Calculated properties

MgZnO2 (Cm), N substituting for O (site 5 of 6), 8.33% N
functional: LDA
net μ_spin per cell: 1 Bohr magnetons
highest spin moment of any atom: 0.711 Bohr magnetons

m-zirconia, Nb_Zr, 1 in 8
functional: PBE
net μ_spin per cell: 1 Bohr magnetons
highest spin moment of any atom: 0.393 Bohr magnetons

monoclinic ordered Ga₀.₆Al₀.₄Sb (Cm), neutral Sb_Ga (site 1 of 3), 30-atom cell
functional: PBEsol
remark: doubtful
net μ_spin per cell: 0.442 Bohr magnetons
highest spin moment of any atom: 0.038 Bohr magnetons

rhombohedral sodium bismuth fluoride (R3̄m), Cd_Bi, 1 in 4
functional: PBE
net μ_spin per cell: 0.996 Bohr magnetons
highest spin moment of any atom: 0.074 Bohr magnetons

cubic barium zirconate (Pm3̄m), Fe_Zr, 25% Fe
functional: PBE
net μ_spin per cell: 4.001 Bohr magnetons
highest spin moment of any atom: 3.321 Bohr magnetons

rhombohedral IGZO (R3m), neutral V_Ga, 28-atom cell
functional: WC
net μ_spin per cell: 3 Bohr magnetons
highest spin moment of any atom: 0.514 Bohr magnetons

rhombohedral ordered MgS₀.₅Se₀.₅ (R3̄m), neutral V_Mg, 28-atom cell
functional: r2SCAN
remark: doubtful
net μ_spin per cell: 0.249 Bohr magnetons
highest spin moment of any atom: 0.035 Bohr magnetons

B6O (R-3m), N substituting for O, 12.5% N
functional: PBEsol
net μ_spin per cell: 0.926 Bohr magnetons
highest spin moment of any atom: 0.171 Bohr magnetons

Ga3Al2P2As3 (Imm2), Fe substituting for Ga (site 2 of 2), 16.7% Fe
functional: rSCAN
remark: doubtful: the moment doesn't fit the electron count, so bands are partly filled on this k-mesh
net μ_spin per cell: 4.779 Bohr magnetons
highest spin moment of any atom: 3.404 Bohr magnetons

trigonal In₃GaTeSe₃ (P3m1), Sb_Te, 1 in 4
functional: LDA
remark: doubtful
net μ_spin per cell: 0.412 Bohr magnetons
highest spin moment of any atom: 0.062 Bohr magnetons

orthorhombic perovskite barium titanate, neutral V_Ti, under +2.4% of biaxial strain in the (001) plane, 30-atom cell
functional: r2SCAN
net μ_spin per cell: 4 Bohr magnetons
highest spin moment of any atom: 0.395 Bohr magnetons

TaMoCo6 (P4/mmm), neutral Co vacancy (next to 8 Co and 4 Mo), 32-atom cell
functional: PBE
remark: doubtful
net μ_spin per cell: 5.076 Bohr magnetons

rhombohedral GeSi₅C₅Sn (R3), P_Si (site 2 of 3), 1 in 10
functional: r2SCAN
remark: doubtful
net μ_spin per cell: 0.125 Bohr magnetons
highest spin moment of any atom: 0.027 Bohr magnetons

Mg4ZrN4 (P-43m), Na substituting for Mg (site 2 of 2), 1 in 16
functional: PBE
remark: doubtful: the moment doesn't fit the electron count, so bands are partly filled on this k-mesh
net μ_spin per cell: 0.550 Bohr magnetons
highest spin moment of any atom: 0.039 Bohr magnetons

ordered Sn₀.₅Ge₀.₅S, Al_Sn in a sheet, 12.5% Al
functional: LDA
remark: doubtful
net μ_spin per cell: 0.000 Bohr magnetons
highest spin moment of any atom: 0.000 Bohr magnetons

orthorhombic ordered Hf₀.₅Ti₀.₅O₂ (Pmc2₁), neutral V_Hf, 24-atom cell
functional: r2SCAN
net μ_spin per cell: 2 Bohr magnetons
highest spin moment of any atom: 0.757 Bohr magnetons